Computed values

Task: estimate the PET-MAD-S 1.6 (machine-learned potential) result for tetragonal Ra2GeO4 (space group I4/mmm, no. 139).
Answer: elastic tensor component C44 35.14 GPa, Poisson's ratio (Voigt–Reuss–Hill average) 0.255, polycrystalline longitudinal elastic wave velocity vl 4.081 km s⁻¹, transverse sound velocity vt of the polycrystalline aggregate 2.341 km s⁻¹ and Debye temperature derived from elastic moduli 307.0 K

Task: estimate the MACE-MPA-0 (machine-learned potential) result for tetragonal chromium manganese silicide (CrMn2Si) (space group P4/mmm, no. 123).
Answer: elastic tensor component C44 124.2 GPa, Poisson's ratio (Voigt–Reuss–Hill average) 0.255, polycrystalline longitudinal elastic wave velocity vl 6.504 km s⁻¹, transverse sound velocity vt of the polycrystalline aggregate 3.731 km s⁻¹ and Debye temperature derived from elastic moduli 555.0 K

Q: What does PET-OMAD-S+D3(BJ) (machine-learned potential) give for tetragonal silver indium selenide (AgIn5Se8) (space group P-42m, no. 111)?
A: The elastic tensor component C44 is 12.97 GPa, the Poisson's ratio (Voigt–Reuss–Hill average) is 0.332, the polycrystalline longitudinal elastic wave velocity vl is 3.123 km s⁻¹, the transverse sound velocity vt of the polycrystalline aggregate is 1.567 km s⁻¹ and the Debye temperature derived from elastic moduli is 176.0 K.

Q: What does PET-MAD-S 1.6 (machine-learned potential) give for tetragonal ScHf4Rh5 intermetallic (space group P4/mmm, no. 123)?
A: The elastic tensor component C44 is 41.12 GPa, the Poisson's ratio (Voigt–Reuss–Hill average) is 0.414, the polycrystalline longitudinal elastic wave velocity vl is 3.909 km s⁻¹, the transverse sound velocity vt of the polycrystalline aggregate is 1.495 km s⁻¹ and the Debye temperature derived from elastic moduli is 195.3 K.